Relaxed structures from a DFT study of the P vacancy at the In core of the 30° Shockley partial in InP (F-43m)

They can include metastable forms and reference structures, such as a clean host or a free molecule. Learned potentials proposed many of the starting structures, and made any amorphous part.

The defect in the dipole's cell (In288P287, charge +1), relaxed in r2SCAN:
575
Lattice="22.3452 -20.4671 0.9988 21.172 20.4671 -0.9253 0 0 16.707" pbc="T T T"
P 13.003 9.807 -0.391
In 27.55 7.209 -0.257
P 27.518 9.765 -0.261
In 15.434 10.639 -0.265
In 29.91 10.64 -0.348
P 17.896 6.392 -0.223
P 25.144 6.374 -0.201
In 20.315 7.229 -0.192
P 20.286 9.783 -0.205
In 22.7 10.627 -0.205
P 15.463 13.202 -0.235
P 22.701 13.183 -0.163
In 17.89 14.043 -0.166
In 25.108 14.031 -0.201
P 17.962 16.602 -0.071
P 25.132 16.586 -0.115
In 20.388 17.468 -0.055
In 15.86 0.447 0.039
In 22.947 0.418 0.038
P 13.524 -0.477 0.143
P 18.295 -3.829 0.21
In 20.702 -2.982 0.178
In 13.549 -3.033 0.295
In 28.014 -3.01 0.262
P 30.525 -7.206 0.41
In 11.177 -6.568 0.482
P 11.227 -4.052 0.495
P 8.739 -7.287 0.617
In 32.905 -6.21 0.563
P 32.872 -3.578 0.552
In 6.348 -3.008 0.738
In 35.383 -2.923 0.876
P 6.396 -0.444 0.873
In 4.062 0.468 0.994
P 42.958 -0.44 1.1
P 35.582 -0.383 1.249
In 40.566 0.428 1.163
P 4.41 3.004 1.246
In 6.861 3.836 1.308
P 6.923 6.394 1.426
In 35.913 3.87 1.491
P 35.96 6.421 1.544
P 9.977 -0.637 1.633
P 33.505 3.049 1.647
In 9.36 7.213 1.624
P 11.893 2.926 1.722
In 31.147 7.282 1.693
P 31.132 9.824 1.723
In 11.79 10.693 1.675
In 14.302 3.834 1.849
P 14.243 6.392 1.77
P 28.772 6.357 1.822
P 16.653 9.792 1.832
In 26.314 10.619 1.835
In 28.825 3.795 1.915
P 21.525 6.377 1.904
In 16.669 7.234 1.856
In 23.935 7.223 1.89
P 23.905 9.777 1.88
In 19.074 10.634 1.883
P 19.092 13.193 1.924
P 26.307 13.175 1.873
In 21.507 14.043 1.935
P 19.184 2.977 1.957
P 26.424 2.967 1.951
In 21.595 3.823 1.969
P 21.567 16.601 2.029
In 23.979 17.466 1.999
P 24.194 -0.444 2.118
In 12.245 0.414 2.146
In 19.349 0.428 2.14
In 26.589 0.423 2.125
In 21.943 -16.615 2.246
P 16.949 -0.424 2.19
P 19.533 -17.48 2.289
P 22.01 -14.057 2.334
In 24.427 -13.204 2.343
In 21.993 -6.394 2.346
P 21.927 -3.837 2.27
In 17.101 -2.978 2.303
In 24.339 -2.997 2.286
In 17.195 -13.2 2.39
P 17.197 -10.645 2.423
P 24.452 -10.643 2.376
In 19.607 -9.796 2.376
In 26.873 -9.792 2.425
P 19.581 -7.239 2.361
P 26.871 -7.228 2.399
In 14.751 -6.404 2.447
P 14.708 -3.847 2.41
P 29.258 -3.796 2.383
In 29.296 -6.363 2.48
In 9.963 -3.103 2.477
In 33.513 0.601 2.457
P 31.727 -10.675 2.573
In 12.375 -9.821 2.561
P 12.356 -7.272 2.607
P 34.155 -7.191 2.621
In 31.565 -2.576 2.608
In 7.534 -6.439 2.714
In 36.595 -6.388 2.841
P 7.56 -3.888 2.775
In 7.826 0.431 2.804
P 36.648 -3.827 2.935
In 39.097 -3.01 3.02
P 2.975 -0.441 3.1
P 39.347 -0.455 3.227
In 0.587 0.436 3.159
In 36.969 0.399 3.314
P 8.137 2.931 3.38
P 37.098 2.971 3.548
In 10.594 3.73 3.749
In 32.339 3.942 3.736
P 10.585 6.315 3.734
In 34.768 7.252 3.651
P 32.342 6.47 3.773
In 12.999 7.224 3.84
P 13.002 9.8 3.782
In 29.925 10.651 3.824
In 30.342 0.029 3.9
P 30.089 2.728 3.867
In 27.563 7.219 3.908
P 27.528 9.775 3.912
In 15.429 10.643 3.91
P 15.453 13.208 3.939
P 15.526 2.975 3.975
In 17.953 3.821 4.03
In 25.212 3.821 4.035
P 17.886 6.378 3.956
P 25.154 6.375 3.972
In 20.306 7.224 3.987
P 20.286 9.781 3.972
In 22.7 10.632 3.973
P 22.715 13.191 4.013
In 17.88 14.044 4.014
In 25.125 14.046 3.976
P 22.814 2.966 4.063
P 17.942 16.603 4.113
P 25.192 16.609 4.059
In 20.365 17.464 4.125
P 27.819 -0.469 4.185
P 20.587 -0.438 4.213
In 15.661 0.43 4.241
In 22.981 0.415 4.195
P 23.133 -17.474 4.333
In 25.554 -16.611 4.341
In 18.325 -16.621 4.383
P 25.63 -14.054 4.436
In 20.798 -13.208 4.426
P 23.202 -7.248 4.442
P 25.542 -3.862 4.396
P 18.315 -3.841 4.384
In 20.717 -2.991 4.353
In 27.949 -3.016 4.427
P 13.222 -0.434 4.371
P 18.387 -14.062 4.466
In 28.055 -13.206 4.505
P 20.81 -10.65 4.463
P 28.092 -10.642 4.524
In 15.996 -9.806 4.522
In 23.225 -9.805 4.46
P 15.971 -7.253 4.518
In 18.374 -6.397 4.452
In 25.622 -6.416 4.475
In 13.475 -2.985 4.477
P 13.596 -10.672 4.614
In 30.518 -9.79 4.641
P 30.532 -7.214 4.586
P 32.987 -3.711 4.586
In 11.113 -6.362 4.669
In 32.946 -6.299 4.681
P 11.058 -3.77 4.688
P 8.733 -7.264 4.792
In 6.435 -3.001 4.906
In 35.442 -2.98 5.042
P 6.739 -0.441 4.997
In 4.294 0.427 5.135
P 42.873 -0.442 5.285
In 33.537 0.627 5.34
P 35.811 -0.456 5.444
In 40.485 0.433 5.36
P 4.447 2.982 5.412
In 6.885 3.818 5.465
P 6.934 6.381 5.588
In 35.958 3.894 5.658
P 35.973 6.439 5.729
P 33.553 3.115 5.814
In 9.364 7.21 5.792
P 11.842 2.891 5.93
In 28.86 3.708 5.936
In 31.136 7.27 5.876
P 31.128 9.815 5.897
In 11.793 10.68 5.853
In 14.273 3.802 6.038
P 28.78 6.296 5.952
P 14.227 6.368 5.953
In 16.655 7.221 6.031
P 16.646 9.783 6.005
In 26.313 10.61 6.007
P 26.434 2.946 6.106
P 19.191 2.976 6.131
In 21.602 3.821 6.143
P 21.526 6.375 6.078
In 23.937 7.218 6.06
P 23.903 9.772 6.056
In 19.069 10.628 6.058
P 19.092 13.188 6.096
P 26.3 13.165 6.055
In 21.508 14.043 6.106
P 31.442 -0.467 6.224
In 26.577 0.396 6.249
P 21.572 16.602 6.193
In 23.983 17.476 6.156
P 24.176 -0.452 6.296
P 16.97 -0.434 6.287
In 19.366 0.426 6.274
In 21.924 -16.616 6.425
P 19.51 -17.478 6.465
P 21.999 -14.058 6.51
In 24.414 -13.202 6.521
P 19.577 -7.238 6.545
In 21.989 -6.398 6.527
P 14.708 -3.859 6.536
P 21.918 -3.842 6.458
P 29.26 -3.824 6.54
In 17.099 -2.987 6.459
In 24.328 -3.002 6.469
In 17.206 -13.19 6.568
P 17.199 -10.637 6.608
P 24.444 -10.645 6.552
In 19.609 -9.794 6.557
In 26.867 -9.803 6.605
P 26.862 -7.243 6.574
In 14.755 -6.414 6.604
In 12.104 0.405 6.567
P 31.728 -10.681 6.746
In 12.372 -9.834 6.694
P 12.358 -7.285 6.694
In 29.284 -6.384 6.655
In 31.71 -2.979 6.653
P 34.157 -7.21 6.798
In 7.526 -6.455 6.901
In 9.926 -3.103 6.917
In 36.592 -6.398 7.028
P 7.527 -3.908 6.997
P 36.65 -3.836 7.14
In 39.092 -2.995 7.211
P 3.002 -0.429 7.187
In 7.683 0.448 7.231
In 0.606 0.435 7.272
P 39.298 -0.44 7.447
In 36.913 0.461 7.583
P 8.091 2.967 7.582
P 9.933 -0.629 7.743
P 37.096 3.012 7.744
In 34.764 7.283 7.83
In 10.561 3.749 7.946
In 32.364 3.901 7.93
P 10.574 6.328 7.914
P 32.356 6.451 7.942
In 12.995 7.224 8.02
In 27.569 7.172 8.049
P 13.001 9.799 7.965
In 29.909 10.631 7.996
P 15.554 2.983 8.15
P 30.006 2.981 8.096
P 17.893 6.393 8.132
P 25.152 6.36 8.142
P 27.523 9.737 8.073
P 20.282 9.784 8.15
In 15.431 10.636 8.088
In 22.696 10.627 8.147
P 15.462 13.199 8.116
In 30.145 0.443 8.221
P 22.823 2.962 8.237
In 17.968 3.84 8.201
In 25.231 3.806 8.197
In 20.312 7.229 8.161
P 22.697 13.184 8.191
In 17.889 14.043 8.188
In 25.104 14.032 8.15
P 25.129 16.588 8.239
P 17.964 16.601 8.283
In 20.389 17.469 8.299
P 27.772 -0.455 8.352
P 20.548 -0.431 8.396
In 15.861 0.448 8.394
In 22.956 0.41 8.371
P 23.137 -17.476 8.497
In 25.561 -16.617 8.499
In 20.698 -2.984 8.532
P 13.524 -0.477 8.496
In 18.332 -16.615 8.571
P 18.392 -14.057 8.646
P 25.631 -14.06 8.601
In 20.801 -13.205 8.607
P 20.816 -10.647 8.64
In 23.23 -9.801 8.639
P 23.211 -7.244 8.618
In 18.361 -6.388 8.631
In 25.629 -6.403 8.648
P 18.292 -3.831 8.564
P 25.575 -3.846 8.564
In 13.548 -3.034 8.648
In 27.997 -3.001 8.597
In 28.06 -13.225 8.673
P 28.09 -10.66 8.7
In 15.985 -9.793 8.701
P 15.954 -7.237 8.699
P 13.575 -10.63 8.792
In 30.515 -9.807 8.817
P 30.526 -7.234 8.762
In 11.176 -6.571 8.833
P 11.227 -4.055 8.847
P 32.987 -3.769 8.796
In 32.95 -6.347 8.875
P 8.738 -7.294 8.966
In 6.346 -3.008 9.091
In 35.427 -2.936 9.222
P 6.394 -0.444 9.227
In 4.059 0.466 9.347
P 42.956 -0.439 9.448
In 40.563 0.426 9.511
P 35.625 -0.397 9.617
P 4.407 3.001 9.6
In 6.859 3.833 9.662
P 6.921 6.389 9.781
In 35.933 3.895 9.857
P 35.973 6.442 9.9
P 9.978 -0.638 9.986
P 33.527 3.125 10.015
In 9.358 7.207 9.979
In 31.15 7.289 10.035
In 11.793 10.672 10.042
P 11.893 2.927 10.077
P 14.239 6.397 10.132
P 31.133 9.832 10.071
In 14.301 3.838 10.206
In 28.825 3.825 10.203
P 28.769 6.38 10.157
In 16.667 7.235 10.211
In 23.942 7.217 10.231
P 16.649 9.794 10.189
P 23.908 9.773 10.227
In 19.071 10.635 10.238
In 26.318 10.612 10.166
P 26.309 13.17 10.217
P 31.276 -0.471 10.325
P 19.189 2.978 10.308
P 26.432 2.963 10.299
In 21.603 3.82 10.314
P 21.53 6.375 10.253
P 19.087 13.194 10.282
In 21.504 14.044 10.29
In 26.572 0.412 10.431
P 21.562 16.602 10.386
In 23.976 17.465 10.355
P 16.955 -0.421 10.543
P 24.178 -0.446 10.47
In 12.246 0.415 10.499
In 19.358 0.429 10.491
P 19.529 -17.482 10.64
In 21.938 -16.619 10.599
P 21.928 -3.838 10.623
In 24.341 -2.998 10.632
P 22.006 -14.062 10.686
In 17.205 -13.188 10.745
In 24.422 -13.212 10.696
P 24.443 -10.653 10.729
In 19.611 -9.791 10.729
P 26.854 -7.25 10.749
P 19.582 -7.236 10.714
In 21.993 -6.393 10.698
P 29.229 -3.845 10.727
In 17.102 -2.976 10.657
In 33.515 0.66 10.65
P 17.202 -10.635 10.776
In 26.864 -9.81 10.778
In 14.753 -6.401 10.801
In 29.276 -6.405 10.83
P 14.709 -3.844 10.764
In 9.963 -3.104 10.829
In 31.647 -2.969 10.801
P 31.726 -10.684 10.928
In 12.377 -9.816 10.912
P 12.358 -7.267 10.959
P 34.161 -7.219 10.995
In 7.534 -6.442 11.062
P 7.56 -3.89 11.127
In 36.597 -6.401 11.198
In 7.826 0.43 11.158
P 36.659 -3.84 11.294
In 39.107 -3.01 11.38
P 2.971 -0.441 11.454
In 0.582 0.434 11.512
P 39.374 -0.46 11.586
In 36.99 0.379 11.686
P 8.137 2.931 11.734
P 37.105 2.962 11.905
In 34.783 7.279 12.005
In 10.594 3.731 12.104
In 32.386 4.003 12.123
P 10.584 6.317 12.091
P 32.351 6.525 12.128
In 12.996 7.232 12.205
In 27.551 7.251 12.236
P 12.994 9.812 12.162
In 29.93 10.658 12.173
P 15.529 2.978 12.328
P 30.042 2.978 12.287
P 17.89 6.379 12.309
P 25.155 6.378 12.322
In 20.311 7.223 12.337
P 20.289 9.781 12.324
P 27.527 9.8 12.256
In 15.427 10.644 12.27
In 22.705 10.63 12.321
P 15.446 13.208 12.305
In 25.129 14.041 12.324
In 30.129 0.404 12.424
P 22.818 2.97 12.416
In 17.957 3.822 12.382
In 25.215 3.824 12.376
P 22.717 13.189 12.364
In 17.875 14.044 12.374
P 25.193 16.605 12.411
P 17.934 16.602 12.48
In 20.36 17.463 12.485
P 27.748 -0.451 12.561
P 20.592 -0.435 12.57
In 15.665 0.432 12.593
In 22.985 0.421 12.55
P 23.13 -17.475 12.686
In 18.326 -16.623 12.739
In 25.552 -16.612 12.695
P 18.32 -3.835 12.738
P 25.564 -3.846 12.742
In 20.722 -2.987 12.707
P 13.225 -0.43 12.725
P 18.393 -14.062 12.82
P 25.629 -14.055 12.79
In 20.801 -13.206 12.781
P 20.814 -10.646 12.816
In 23.228 -9.8 12.814
P 23.207 -7.241 12.795
In 18.38 -6.39 12.806
In 25.626 -6.405 12.825
In 13.476 -2.982 12.83
In 27.981 -3 12.784
In 28.053 -13.208 12.86
P 28.09 -10.645 12.879
In 16.006 -9.792 12.876
P 15.977 -7.242 12.872
P 30.532 -7.22 12.938
P 13.606 -10.648 12.968
In 30.516 -9.795 12.995
In 11.116 -6.356 13.021
P 11.059 -3.766 13.041
P 32.98 -3.717 12.959
P 8.735 -7.257 13.144
In 32.948 -6.307 13.051
In 6.435 -3.002 13.258
In 35.455 -2.97 13.391
P 6.738 -0.441 13.351
In 33.623 0.681 13.448
In 4.293 0.428 13.489
P 42.88 -0.444 13.645
In 40.493 0.43 13.722
P 35.846 -0.467 13.82
P 4.447 2.983 13.766
In 6.886 3.821 13.819
P 6.935 6.385 13.944
In 35.972 3.91 14.008
P 35.985 6.454 14.081
In 9.365 7.217 14.148
P 33.58 3.122 14.175
In 31.151 7.306 14.236
In 11.78 10.722 14.228
P 11.843 2.892 14.284
In 28.789 3.893 14.31
P 14.23 6.369 14.309
P 28.756 6.431 14.327
P 31.133 9.845 14.257
In 14.274 3.803 14.392
P 21.53 6.377 14.431
In 16.659 7.222 14.385
In 23.94 7.222 14.412
P 16.649 9.783 14.36
P 23.905 9.775 14.408
In 19.073 10.627 14.411
In 26.314 10.614 14.363
P 26.302 13.168 14.408
P 31.517 -0.393 14.531
P 19.193 2.978 14.484
P 26.422 2.976 14.476
In 21.603 3.824 14.496
P 19.095 13.186 14.45
In 21.511 14.041 14.459
P 21.574 16.6 14.548
In 23.986 17.473 14.509
P 16.972 -0.431 14.64
In 19.367 0.429 14.629
In 26.546 0.424 14.628
P 24.166 -0.445 14.672
P 19.514 -17.479 14.821
In 21.926 -16.614 14.78
P 21.929 -3.834 14.811
In 17.102 -2.984 14.813
In 24.342 -2.998 14.816
P 22.002 -14.056 14.865
In 17.217 -13.18 14.92
In 24.416 -13.197 14.875
P 24.446 -10.639 14.906
In 19.616 -9.787 14.911
P 19.585 -7.231 14.899
P 26.863 -7.232 14.927
In 21.997 -6.391 14.881
P 14.711 -3.852 14.89
P 29.258 -3.812 14.896
In 12.105 0.407 14.92
P 17.208 -10.628 14.961
In 12.38 -9.817 15.048
In 26.869 -9.795 14.959
P 12.362 -7.271 15.049
In 14.76 -6.406 14.958
In 29.286 -6.38 15.003
In 31.68 -2.927 15.007
P 31.727 -10.672 15.104
P 34.126 -7.152 15.204
In 7.529 -6.454 15.255
P 7.529 -3.906 15.35
In 9.927 -3.101 15.271
In 36.582 -6.392 15.392
P 36.622 -3.833 15.51
P 3.005 -0.43 15.543
In 39.072 -2.991 15.574
In 0.61 0.436 15.631
In 7.683 0.448 15.584
P 39.304 -0.439 15.814
In 36.918 0.467 15.935
P 8.093 2.968 15.936
P 9.934 -0.628 16.096
P 37.103 3.015 16.095
In 30.013 0.654 16.211
In 34.774 7.294 16.18
In 10.562 3.751 16.3
In 32.407 3.926 16.265
P 10.576 6.331 16.268
P 32.364 6.468 16.302
P 29.997 3.126 16.44
In 12.995 7.23 16.372
P 15.556 2.981 16.501
P 22.814 2.968 16.598
In 17.969 3.84 16.554
In 25.215 3.824 16.565
P 27.819 -0.44 16.742
P 20.544 -0.43 16.754
P 23.141 -17.474 16.852
In 18.338 -16.612 16.927
In 25.564 -16.612 16.853
P 25.584 -3.826 16.92
P 18.395 -14.054 17
P 25.635 -14.053 16.955
In 20.805 -13.2 16.962
In 28.063 -13.214 17.027
P 20.821 -10.642 16.995
In 23.236 -9.793 16.995
P 23.221 -7.233 16.973
In 18.365 -6.386 16.984
In 25.639 -6.388 17.006
P 13.579 -10.622 17.146
P 28.095 -10.646 17.053
In 15.99 -9.788 17.054
P 15.957 -7.233 17.053
In 30.52 -9.787 17.173
